Formula & Symmetry & System & Theory & Remark & Log10 of the solubility in Cl atoms per host atom (100 °C) & Log10 of the solubility in Cl atoms per host atom (400 °C) & Log10 of the solubility in Cl atoms per host atom (800 °C) \\
\hline
NiSi & Pnma & interstitial Cl, Cl takes a site of Si and pushes that atom out, under 1 bar each of HCl and H2, if no compound forms & r2SCAN & not checked against measurements; the small cell strains the interstitial, raising its energy & -81.1 & -47.1 & -31.3 \\